First-principles data

* C14 Laves phase NbFe2 (P6_3/mmc), (10-10) facet, 4.1 Å film: GGA-PBEsol E_vac − EF 4.4 eV